[HSE06] PbZnHg2S4 [I-42m] (remark: doubtful: it includes the strain energy of another functional's geometry): mixing energy relative to PbHg₃S₄ and PbZn₃S₄ in the I4̄2m structure = -8.258 meV per atom